Simulation summary

Within HSE06 with spin-orbit coupling, strontium arsenate (space group R-3m) is found to have a minimum direct gap minus fundamental gap from HSE06 with spin-orbit coupling of 0.07 eV and a spin–orbit lowering of the HSE06 gap E$_g$ of 0.01 eV.